Calculated properties

Calculations on an O atom (bonded to 1 In, 1 Ga and 1 Zn; 3.22 Å from the defect) at an O vacancy (charge +2; the missing O was bonded to 1 In and 3 Zn; nearest metals Zn at 1.9 Å, Zn at 2.4 Å, Zn at 2.4 Å, In at 2.6 Å and Zn at 3.1 Å) in a-In–Ga–Zn–O with cation ratio In:Ga:Zn = 2:1:2 with DFT (r2SCAN) (remark: such values missed their lab check; a learned potential made the glass) yield a ¹⁷O C_Q of 4.81 MHz and a quadrupolar asymmetry parameter ηQ of 0.68.